First-principles data

LiAc₄HgGe₂ (space group R3̄m), +3% strain along the [0001] axis, no transverse cell relaxation; rev-vdW-DF2; calculated energy gap 0.00 eV
Ag₃AsO₃ (space group R3c); AM05; calculated energy gap 1.94 eV
Sn₂HfS₆ (space group P3̄m1); PBE+D3(BJ); calculated energy gap 1.03 eV
HfPtS2Se2, sheet; SCAN; calculated energy gap 0.91 eV